Au1 Ga1 Y2 (Amm2, orthorhombic); DFT (PBEsol); theoretical density: 8.008 g/cm^3; mean distance to the closest neighbouring atom: 2.908 Å; average distance from Ga to its 2 nearest neighbors: 2.817 Å; average distance from Au to its 2 nearest neighbors: 2.817 Å
Ba3 Mo1 O9 W1 (R3c, rhombohedral); HSE06 hybrid DFT; theoretical density: 6.654 g/cm^3; mean distance to the closest neighbouring atom: 2.067 Å; cell parameter a: 10.14 Å; lattice parameter c: 14.05 Å; average distance from W to its 3 nearest neighbors: 1.815 Å; average distance from Mo to its 3 nearest neighbors: 1.778 Å
Rb2ZrBr5Cl (I4mm); HSE06 hybrid DFT; theoretical density: 3.639 g/cm^3; mean distance to the closest neighbouring atom: 2.853 Å; cell parameter a: 7.701 Å; lattice parameter c: 10.73 Å; average distance from Br to the nearest atom: 2.630 Å; average distance from Cl to the nearest atom: 2.445 Å
Rh2PdPtO4 (P2/m); r2SCAN meta-GGA; theoretical density: 9.880 g/cm^3; mean distance to the closest neighbouring atom: 2.006 Å; average distance from Pd to its 2 nearest neighbors: 2.003 Å; average distance from Pt to its 2 nearest neighbors: 1.995 Å